We ran HISS on an O vacancy whose neighbors include 2 N in place of 2 O, near the interface of a-Al<sub>2</sub>O<sub>3</sub> on a-InGaZnO<sub>4</sub> (distance from interface 1 into the amorphous Al<sub>2</sub>O<sub>3</sub>: 1.2 Å) (remark: one site in one model; shallow levels aren't counted; includes a wider rearrangement of the stack; a more oxidized form may be more stable) and found that its stable charge state at the VBM of amorphous InGaZnO<sub>4</sub> is 5 e.